Simulation summary

## Mg$_{2}$InN (P6$_{3}$/mmc, #194), (0001) facet, terminated by In over Mg and, on the other side, terminated by Mg over N
r²SCAN results
mean surface energy γ: 0.70 J/m²
mean tensile surface stress averaged over in-plane directions: 0.4 N/m

## Ca2InOsO6 (P21/c), (001) surface, ending in O over 2 Ca and, on the other side, ending in 2 O over InOs
r²SCAN results
mean surface energy γ: 1.39 J/m²
occupied surface-state energy referenced to the valence band top: 0.30 eV
mean tensile surface stress averaged over in-plane directions: 0.9 N/m

## Mg$_{2}$ZnAs$_{2}$ (P3m1, #156), (10$\bar{1}$0) facet, terminated by a half layer of Mg over ZnAs and, on the other side, terminated by a half layer of Mg over MgAs
r²SCAN results
mean surface energy γ: 0.78 J/m²
mean tensile surface stress averaged over in-plane directions: -0.9 N/m

## Fe3GaGe2 (P6/mmm), (0001) surface, ending in 2 Ge over Fe3Ga and, on the other side, ending in Fe3Ga over 2 Ge
r²SCAN results
mean surface energy γ: 1.55 J/m²
mean tensile surface stress averaged over in-plane directions: 1.2 N/m

## A-site-ordered perovskite YCu$_{3}$Mn$_{4}$O$_{12}$, (100) facet, terminated by YCu$_{3}$O$_{4}$ over 2 O and, on the other side, terminated by 2 O over 2 O and 4 Mn
r²SCAN results
mean surface energy γ: 1.54 J/m²
mean tensile surface stress averaged over in-plane directions: 1.6 N/m

## Hg4Te2SeS (I-42m), (110) surface, ending in Hg2Te2 over Hg2SeS and, on the other side, ending in Hg2SeS over Hg2Te2
r²SCAN+rVV10 results
mean surface energy γ: 0.27 J/m²
mean tensile surface stress averaged over in-plane directions: 0.3 N/m

## Fe3CoAl4 (P4/mmm), (100) surface, ending in 4 Al over Fe3Co and, on the other side, ending in Fe3Co over 4 Al
r²SCAN results
mean surface energy γ: 2.60 J/m²
mean tensile surface stress averaged over in-plane directions: 1.4 N/m

## Nb$_{3}$VS$_{6}$ (P6$_{3}$22, #182), (10$\bar{1}$1) facet, terminated by S over S, Nb, S and V and, on the other side, terminated by Nb over S, S, Nb, S, S, Nb, S, S, Nb, S and V
r²SCAN results
mean surface energy γ: 1.57 J/m²
mean tensile surface stress averaged over in-plane directions: 0.5 N/m